r2SCAN run on Ba2CuO3 in Immm, (100) surface, 3.8 Å film (remark: doubtful) finished: work function Φ = 1.38 eV